| compound | symmetry | case | functional | remark | result | observed |
|---|---|---|---|---|---|---|
| Ne | Im-3m | - | revPBE0 | - | calculated band gap 15.75 eV | Ne (solid, Fm-3m): band gap 21.5 eV (solid) |
| BaSrRhGe | R3m, no. 160 | -1% biaxial strain in the (0001) plane | r2SCAN meta-GGA | - | density of states within about 0.2 eV of the Fermi level 0.990 states/eV per atom; energy relative to the unstrained cell 2.172 meV/atom; mean in-plane stress, positive in tension -0.913 GPa | - |
| TiBr2I2 | Cmmm | +1.8% shear strain between [001] and [100] | rev-vdW-DF2 | doubtful: the gap is so narrow that the bands may be inverted | mean electron mass 0.42 m_e | - |
| Bi4As2S3 | P-3m1, no. 164 | - | rVV10 | without LO-TO splitting | top optical phonon 227 cm-1 | - |
| AuGaTe2 | I-42d, no. 122 | - | DFT-LDA | - | elastic constant C44 25.17 GPa; Poisson's ratio (Hill average) 0.361; longitudinal speed of sound in a polycrystal 3.404 km/s; transverse speed of sound in a polycrystal 1.587 km/s; elastic Debye temperature 172.8 K | - |
| La2Cu2O5 | Pbam, no. 55 | +1.6% biaxial strain in the (100) plane, other dimensions held | HSE06 hybrid DFT | - | calculated band gap 0.00 eV | - |
| Si5Ge6C | Pm, no. 6 | - | DFT-LDA | - | density of states within about 0.4 eV of the Fermi level 0.070 states/eV per atom | - |
| wurtzite AlN | P63mc | - | MS2 | - | calculated band gap 4.62 eV | band gap 6.28 eV (wurtzite, 300 K) |
| Ti2HfMoC4 | C2/m, no. 12 | -0.75% biaxial strain in the (001) plane | HSE06 hybrid DFT | - | density of states within about 0.2 eV of the Fermi level 0.259 states/eV per atom; energy relative to the unstrained cell 2.414 meV/atom; mean in-plane stress, positive in tension -5.090 GPa | - |
| ordered MgS0.125Se0.875 | P3m1, no. 156 | - | HSE06 hybrid DFT | - | lattice constant a 4.196 Å; lattice constant c 27.03 Å; density 3.140 g/cm³; mean distance to the nearest neighbour 2.545 Å; shortest distance from Mg to its first shell of neighbours 2.444 Å; longest distance from Mg to its first shell of neighbours 2.580 Å | - |
| ordered Cd0.2Hg0.8Se0.6S0.2Te0.2 | C222_1, no. 20 | - | Stillinger-Weber (force field) | - | volume 28.4 Å³/atom | - |
| Ti3Ru2Cu | I4/mmm, no. 139 | I4/mmm order with 67% unlike pairs | DFT-LDA | - | density of states within about 0.4 eV of the Fermi level 0.724 states/eV per atom | - |
| ScNbO4 | Cmmm, no. 65 | -0.8% uniaxial strain along [100] | DFT (PBEsol) | - | hole mass (harmonic mean over directions) 2.028 m_e; energy relative to the unstrained cell 1.123 meV/atom; uniaxial stress, positive in tension -3.467 GPa | - |
| AgCu2Sn5 | Cm, no. 8 | - | PET-OMat-S (machine-learned potential) | doubtful: it relaxed to a cell whose proportions differ from the given one's by over 8%; without LO-TO splitting | top optical phonon 184 cm-1 | - |
| AgAl2S4 | P-42m, no. 111 | +0.5% biaxial strain in the (001) plane | HISS | - | density of states within about 0.2 eV of the Fermi level 0.497 states/eV per atom; energy relative to the unstrained cell 0.388 meV/atom; mean in-plane stress, positive in tension 0.446 GPa | - |
| CS2 | P4_2/mnm, no. 136 | at 1.5 GPa | PET-MAD-S 1.6+D3(BJ) (machine-learned potential) | - | elastic constant C44 9.53 GPa; Poisson's ratio (Hill average) 0.316 | - |
| NbMnAl | P6_3/mmc, no. 194 | on the lattice of NbMnGa | HISS | - | density of states within about 0.2 eV of the Fermi level 0.393 states/eV per atom; spin polarisation near the Fermi level 10.48 %; largest spin moment on one atom 3.864 μB | - |
| Pb2CdH6 | I4/mmm | - | LDA (VWN) | - | density of states within about 0.2 eV of the Fermi level 0.118 states/eV per atom | - |
| CeLaCd3Pb3 | P-4m2, no. 115 | +2.4% biaxial strain in the (100) plane, other dimensions held | r2SCAN meta-GGA | - | calculated band gap 0.00 eV | - |
| ordered Cs1.5Rb0.5KBi | P3m1, no. 156 | - | r2SCAN meta-GGA | - | calculated band gap 0.31 eV | - |
| C10H10Cl4N2Pt | C2/m, no. 12 | at 2 GPa | r2SCAN+D3(BJ) | - | longest distance from Cl to its first shell of neighbours 2.775 Å; change in volume -7.672 % | - |
| Pt5Sn2 | P4/mmm, no. 123 | - | r2SCAN meta-GGA | - | density of states within about 0.2 eV of the Fermi level 0.195 states/eV per atom; shear modulus (Hill average) 65.47 GPa; Young's modulus (Hill average) 176.5 GPa; elastic constant C11 257.3 GPa; elastic constant C12 158.3 GPa; elastic constant C13 165.0 GPa | - |
| ZrSnS2Se2 | - | two-dimensional crystal, -0.5% biaxial strain in its plane | SevenNet-0 (machine-learned potential) | - | energy relative to the unstrained cell 0.359 meV/atom; mean in-plane stress, positive in tension -0.283 N/m | - |
| V5Co | Cmmm, no. 65 | -0.75% biaxial strain in the (001) plane | r2SCAN meta-GGA | - | volume 12.5 Å³/atom | - |